Computed values

- monoclinic HfO2(001) on amorphous SiO2, O vacancy (charge +2; 0.6 Å into the amorphous SiO2 from the interface; nearest its centre are O at 1.6 Å, Si at 1.8 Å and O at 1.9 Å) in a stack: PBEsol on HSE06 geometries (remark: atoms' shifts narrowly missed their lab check; one small model of the interface; atoms move off their sites) initial-state O 1s BE with the defect minus that without it, for one atom 1.6 Å from the defect center 2.29 eV, initial-state Si 2p BE with the defect minus that without it, for one atom 1.8 Å from the defect center 1.51 eV, initial-state O 1s BE with the defect minus that without it, for one atom 1.9 Å from the defect center 0.77 eV, initial-state Hf 4f BE with the defect minus that without it, for one atom 2.3 Å from the defect center 0.75 eV, initial-state O 1s BE with the defect minus that without it, for one atom 2.4 Å from the defect center 0.94 eV, initial-state Si 2p BE with the defect minus that without it, for one atom 2.5 Å from the defect center 1.34 eV
- orthorhombic Hf0.5Zr0.5O2 between TiN(111) electrodes with 5.6 more O per nm², Cl on O's site (1.5 Å into the orthorhombic Hf0.5Zr0.5O2 from the electrode's outer plane that the polarization points towards; nearest its centre are Cl at 0.0 Å, Ti at 2.4 Å and Hf at 2.4 Å) in a stack: PBEsol on r2SCAN geometries (remark: atoms' shifts narrowly missed their lab check; one small model of the interface; the oxide has a head-to-head domain wall) mean initial-state O 1s core-electron binding energy shift (ΔCEBE) induced by the defect on 2 atoms lying 3.2 Å from its centre 0.05 eV, initial-state N 1s BE with the defect minus that without it, for one atom 3.2 Å from the defect center -0.04 eV, initial-state O 1s BE with the defect minus that without it, for one atom 3.4 Å from the defect center 0.07 eV